{"formula": "As2Se3", "case": "sheet", "xc": "PBEsol", "VBM depth below vacuum [eV]": 5.20}
{"formula": "platinum disulfide (PtS2)", "case": "ultrathin sheet", "xc": "r2SCAN", "VBM depth below vacuum [eV]": 6.64}
{"formula": "WMoS4", "case": "sheet", "xc": "PBE", "VBM depth below vacuum [eV]": 5.85}
{"formula": "Br6SnZn", "case": "ultrathin sheet, in the unit cell of ZnGeBr6", "xc": "HSE06@PBE", "VBM depth below vacuum [eV]": 7.76}
{"formula": "SSeZr", "case": "ultrathin sheet, strained +3% along both in-plane axes", "xc": "r2SCAN", "remark": "doubtful", "VBM depth below vacuum [eV]": 6.38}
{"formula": "SSe3Sn2", "case": "ultrathin sheet", "xc": "PBEsol", "VBM depth below vacuum [eV]": 6.13}
{"formula": "BiSbSe3", "case": "ultrathin sheet", "xc": "PBE+D3", "remark": "doubtful", "VBM depth below vacuum [eV]": 5.64}
{"formula": "AlN2P", "case": "ultrathin sheet, strained +1.6% along both in-plane axes", "xc": "r2SCAN", "VBM depth below vacuum [eV]": 6.06}
{"formula": "zirconium nitride chloride (ZrNCl)", "case": "ultrathin sheet, -0.75% in-plane uniaxial strain perpendicular to the shortest lattice vector", "xc": "PBEsol", "VBM depth below vacuum [eV]": 6.64}
{"formula": "BrINbO", "case": "ultrathin sheet, strained -0.75% along both in-plane axes", "xc": "PBEsol", "VBM depth below vacuum [eV]": 5.54}
{"formula": "boron phosphide (BP)", "case": "ultrathin sheet", "xc": "HSE06", "VBM depth below vacuum [eV]": 5.40}
{"formula": "BrNZn2", "case": "ultrathin sheet", "xc": "PBE", "remark": "doubtful", "VBM depth below vacuum [eV]": 4.25}
{"formula": "tin monoxide (SnO)", "case": "ultrathin sheet, +1.5% uniaxial strain along the shortest lattice vector", "xc": "PBEsol", "VBM depth below vacuum [eV]": 5.52}
{"formula": "Br4CdHg", "case": "ultrathin sheet, +1.6% in-plane uniaxial strain perpendicular to the shortest lattice vector", "xc": "PBE", "VBM depth below vacuum [eV]": 7.07}
{"formula": "GeSb2Te4", "case": "sheet", "xc": "LDA", "remark": "doubtful", "VBM depth below vacuum [eV]": 4.83}
{"formula": "zinc tungstate (ZnWO4)", "case": "ultrathin sheet, strained +1% along both in-plane axes", "xc": "PBEsol", "VBM depth below vacuum [eV]": 7.63}
{"formula": "germanium monosulfide (GeS)", "case": "ultrathin sheet", "xc": "HSE06@PBE", "VBM depth below vacuum [eV]": 4.93}
{"formula": "Ge2S5SbSc", "case": "ultrathin sheet", "xc": "HSE06", "remark": "doubtful", "VBM depth below vacuum [eV]": 5.45}
{"formula": "Se6SnTiZr", "case": "ultrathin sheet", "xc": "r2SCAN+rVV10", "VBM depth below vacuum [eV]": 5.99}
{"formula": "WRe2S3Se3", "case": "sheet, -2% biaxial strain in its plane", "xc": "HSE06@PBE", "remark": "doubtful", "VBM depth below vacuum [eV]": 4.70}
{"formula": "bismuth telluride (Bi2Te3)", "case": "ultrathin sheet, strained +1% along both in-plane axes", "xc": "PBEsol", "VBM depth below vacuum [eV]": 5.44}
{"formula": "Ga2SeTe", "case": "ultrathin sheet", "xc": "HSE06@PBE", "remark": "doubtful", "VBM depth below vacuum [eV]": 5.51}
{"formula": "AsSbSeTe2", "case": "ultrathin sheet", "xc": "TPSS", "VBM depth below vacuum [eV]": 4.67}
{"formula": "SnSSe", "case": "sheet", "xc": "PBEsol", "remark": "doubtful", "VBM depth below vacuum [eV]": 6.10}
{"formula": "MoSSe", "case": "sheet", "xc": "r2SCAN", "remark": "doubtful", "VBM depth below vacuum [eV]": 5.46}
{"formula": "GaGeSbTe4", "case": "ultrathin sheet, strained +1.2% along both in-plane axes", "xc": "rSCAN", "remark": "doubtful", "VBM depth below vacuum [eV]": 5.34}
{"formula": "germanium selenide (GeSe)", "case": "ultrathin sheet, in the unit cell of SnSe", "xc": "rSCAN", "VBM depth below vacuum [eV]": 5.44}
{"formula": "ZrPtS2Se2", "case": "sheet", "xc": "PBEsol", "remark": "doubtful", "VBM depth below vacuum [eV]": 5.84}
{"formula": "GeS4Sb2", "case": "ultrathin sheet", "xc": "RPBE", "remark": "doubtful", "VBM depth below vacuum [eV]": 4.89}
{"formula": "WTe2", "case": "sheet, -1.6% uniaxial strain in its plane, at right angles to a shortest lattice vector", "xc": "RPBE", "VBM depth below vacuum [eV]": 4.54}
{"formula": "O2PbSn", "case": "ultrathin sheet", "xc": "PBE0@PBE", "VBM depth below vacuum [eV]": 5.67}
{"formula": "SeTeW", "case": "ultrathin sheet, strained -2.4% along both in-plane axes", "xc": "PBEsol", "VBM depth below vacuum [eV]": 4.76}